First-principles data

tetragonal K2CuCl4·2H2O (space group P42/mnm), (110) face, top layer half a plane of K, then Cl, from the bulk band edges by DFT-r2SCAN -> ionization energy 5.75 eV
In2AsP (space group I-42d), (101) surface, ending in half a plane of As over In, from the bulk band edges by DFT-HSE06 -> ionization energy 4.93 eV
Tb4N2Se3 (space group C2/m), (31-2) surface, ending in N over Tb4Se3, from the bulk band edges by DFT-HSE06 (remark: 4f levels left out) -> ionization energy 5.03 eV
Mg3TeSe2 (space group Cc), (33-1) surface, ending in Mg over Mg2TeSe2, from the bulk band edges by r2SCAN+rVV10 -> ionization energy 6.20 eV
monoclinic CaGeSiO5 (space group C2/c), (110) face, top layer O, then Ca, from the bulk band edges by DFT-r2SCAN -> ionization energy 7.96 eV
monoclinic Sb3AsTe6 (space group P21/m), (10-1) face, top layer Te, then Sb, Te and Sb, from the bulk band edges by DFT-HSE06 -> ionization energy 4.72 eV
orthorhombic Cu2SiO3 (space group Imm2), (100) face, top layer Cu2SiO3, then Cu2SiO3, from the bulk band edges by DFT-r2SCAN -> ionization energy 5.86 eV
trigonal CaIr2P2 (space group P3221), (0001) face, top layer Ir, then P, from the bulk band edges by DFT-r2SCAN -> ionization energy 4.58 eV
orthorhombic scandium sesquitelluride (Sc2Te3) (space group Immm), (001) face, top layer half a plane of Te, then Sc, from the bulk band edges by DFT-HSE06 -> ionization energy 5.60 eV
Ba2Bi2O5 (space group P21/c), (011) surface, ending in Bi over O, from the bulk band edges by DFT-r2SCAN -> ionization energy 4.07 eV
BaNiPdO4 (space group Imma), (110) surface, ending in half a plane of Ba over 2 O, from the bulk band edges by DFT-HSE06 -> ionization energy 4.04 eV
chalcopyrite cadmium germanium diphosphide (space group I-42d), (110) face, top layer P, then CdGe, from the bulk band edges by DFT-HSE06 -> ionization energy 5.57 eV
löllingite-type ruthenium diarsenide, (010) face, top layer As, then Ru, from the bulk band edges by DFT-r2SCAN -> ionization energy 5.59 eV
antifluorite rubidium(I) oxide (space group Fm-3m), (110) face, top layer half a plane of Rb2O, then Rb2O, from the bulk band edges by DFT-HSE06 -> ionization energy 2.67 eV
Cu2Al2TeSe3 (space group C2), (110) surface, ending in Cu over Se, from the bulk band edges by DFT-HSE06 -> ionization energy 5.65 eV
orthorhombic Ca2Ga2O5 (space group Ima2), (010) face, top layer half a plane of O, then O, from the bulk band edges by DFT-r2SCAN -> ionization energy 6.68 eV
quartz-type boron arsenate, (10-11) face, top layer half a plane of B, then BO, from the bulk band edges by DFT-HSE06 -> ionization energy 10.19 eV
triclinic Cu2ZnSnSe3S (space group P1), (1-10) face, top layer ZnSe, then CuSe, from the bulk band edges by DFT-HSE06 -> ionization energy 6.14 eV
Mg2NiTa2O8 (space group C2/c), (001) surface, ending in O over 2 O, from the bulk band edges by DFT-HSE06 -> ionization energy 7.87 eV
orthorhombic K2Na3SiP3 (space group Pnma), (001) face, top layer Na, then P, from the bulk band edges by r2SCAN+rVV10 -> ionization energy 3.32 eV
Y2Si4CN6 (space group P21/c), (001) surface, ending in half a plane of N over N, from the bulk band edges by DFT-HSE06 -> ionization energy 5.82 eV
triclinic CaZrGeO5 (space group P-1), (110) face, top layer 2 O, then O, from the bulk band edges by DFT-HSE06 -> ionization energy 8.13 eV
elpasolite Rb2KFeF6, (100) face, top layer F, then 2 Rb, from the bulk band edges by DFT-HSE06 -> ionization energy 7.63 eV
hexagonal caesium nickel chloride (CsNiCl3) (space group P63/mmc), (21-30) face, top layer Cl, then Cl, Cs and Cl, from the bulk band edges by DFT-HSE06 -> ionization energy 7.53 eV